Within r²SCAN, IrW₂V₅ (I4/mmm) is found to have a per-atom electron population of the occupied V(3d) states of 3.9, an occupied V 3d band center relative to the Fermi level of -1.87 eV, a per-atom electron population of the occupied W(5d) states of 5.1, an occupied W 5d band center relative to the Fermi level of -2.48 eV, a per-atom electron population of the occupied Ir(5d) states of 7.8 and an occupied Ir 5d band center relative to the Fermi level of -4.12 eV.

In₂HgCs₂Cl₆ (P1̄) was studied in r²SCAN+rVV10, where its per-atom electron population of the occupied Cs(5p) states equals 6.0, its DOS-weighted average of E − E_VBM over occupied Cs 5p states equals -7.19 eV, its per-atom electron population of the occupied Hg(5d) states equals 10, its DOS-weighted average of E − E_VBM over occupied Hg 5d states equals -3.98 eV, its per-atom electron population of the occupied In(5s) states equals 1.0 and its DOS-weighted average of E − E_VBM over occupied In 5s states equals -5.26 eV.